Simulation summary

Crystal  Case  Theory  Nearest-neighbor Pd-O distance (charge state -1) [Å]  Pd off-site displacement, q = -1 [Å]  Nearest-neighbor Pd-O distance (charge state -2) [Å]  Pd off-site displacement, q = -2 [Å]  Nearest-neighbor Pd-O distance (charge state -3) [Å]  Pd off-site displacement, q = -3 [Å]
t-zirconium dioxide  Pd replacing Zr (PdZr)  DD-RSH-CAM  1.96  0.43  1.94  1.07  2.10  0.89